Simulation summary

- AgBO2 [C2/c]: N12 electron effective mass 0.72 m_e
- Ga4SeS3Te2 [Cm]: DFT-HSE06 (remark: doubtful) electron effective mass 0.41 m_e
- cubic Ba3SiS5 [P-43m]: r2SCAN+D3(BJ) electron effective mass 0.65 m_e
- monoclinic ordered Cd0.5Hg0.5Te [P21/c], atomically thin sheet, 1 monolayer: rVV10 electron effective mass 0.12 m_e
- rhombohedral Au3Rb2CsAs2 [R-3m]: r2SCAN+D3(BJ) (remark: doubtful) electron effective mass 0.33 m_e
- tetragonal AlInCu2S4 [I-42m]: DFT-r2SCAN electron effective mass 0.20 m_e
- orthorhombic HBiSe2O6 [Cmc21]: PBEsol+D3(BJ) electron effective mass 0.82 m_e
- rhombohedral Al3InP2Sb2 [R3m]: PBEsol+D3 electron effective mass 0.11 m_e